* NH2 adsorbed on bare Au(111), coverage 0.86 per nm², intact: r²SCAN+rVV10 (remark: the real surface's reconstruction is left out) minimum N-Au distance between adsorbate N and surface Au 2.17 Å, largest change in nitrogen-hydrogen bond length on adsorption -0.012 Å